Simulation summary

Formula; Space group; System; Functional; Result
Mo3TaSe6Te2; #156; -; mBEEF; calculated band gap 0.0 eV
K2NiF4-type Ca2GeO4; -; -; TASK; mean electron mass 0.49 electron masses
gray As; R-3m; at 2 GPa; r2SCAN+D3(BJ); density of states within about 0.2 eV of the Fermi level 0.052 states/eV per atom
CsPuCO5; P63/mmc; -; DFT-HSE06; calculated band gap 4.5 eV
Ni3Co3GeSi5; #25; -0.5% biaxial strain in the (001) plane; DFT-PBEsol; "density of states within about 0.4 eV of the Fermi level 0.415 states/eV per atom; spin polarisation near the Fermi level -19.48 %; largest spin moment on one atom 0.466 μB; energy relative to the unstrained cell 0.675 meV/atom; mean in-plane stress, positive in tension -1.880 GPa"
Ca2TeSe2; #139; on the lattice of Ba2TeSe2; DFT (LDA); median energy of the optical transitions 3.336 eV
Mn4TaTi3; #12; -; DFT-r2SCAN; energy of formation -0.1 eV per atom
Co2ZrMg; #225; +3% biaxial strain in the (110) plane; optB88-vdW; "density of states within about 0.2 eV of the Fermi level 0.463 states/eV per atom; mean Fermi velocity 3.171 10⁵ m/s"